transition-state theory on RPBE with r2SCAN+rVV10's prefactor predicts that an adsorbed Ru monomer on a pseudomorphic Mo double layer on Ta(110) (remark: not checked against measurements; the added element's arrangement is assumed) has a hopping rate per path in the easiest direction at 25 °C of 100 s⁻¹, a hopping rate per path in the easiest direction at 100 °C of 11000 s⁻¹, a hopping rate per path in the easiest direction at 250 °C of 2.4e+06 s⁻¹ and a hopping rate per path in the easiest direction at 400 °C of 4.6e+07 s⁻¹.
transition-state theory on RPBE with r2SCAN+rVV10's prefactor predicts that an isolated Ru adatom on Mo(110) whose top layer contains W at a fraction of 1/4 (remark: not checked against measurements; the added element's arrangement is assumed) has a hopping rate per path in the easiest direction at 25 °C of 0.015 s⁻¹, a hopping rate per path in the easiest direction at 100 °C of 10 s⁻¹, a hopping rate per path in the easiest direction at 250 °C of 18000 s⁻¹ and a hopping rate per path in the easiest direction at 400 °C of 1.1e+06 s⁻¹.
transition-state theory on RPBE with PBEsol's prefactor predicts that a single W adatom on the Pd(111) surface (remark: the same calculation in r2SCAN+rVV10 missed its lab check on barriers; the program warned about an electronic state; the slab's magnetism may be an artefact) has a hopping rate per path in the easiest direction at 25 °C of 4.5e+10 s⁻¹ and a hopping rate per path in the easiest direction at 100 °C of 1e+11 s⁻¹.
transition-state theory on RPBE with r2SCAN+rVV10's prefactor gives a single W adatom on one layer of pseudomorphic Au on Ru(0001) (remark: not checked against measurements; a lower route may have been missed; a lower site may have been missed; the adatom is metastable, as it's lower once it enters or rearranges the surface; functionals disagree on its spin; the added element's arrangement is assumed) a hopping rate per path in the easiest direction at 25 °C of 24000 s⁻¹, a hopping rate per path in the easiest direction at 100 °C of 980000 s⁻¹, a hopping rate per path in the easiest direction at 250 °C of 6.6e+07 s⁻¹ and a hopping rate per path in the easiest direction at 400 °C of 6.9e+08 s⁻¹.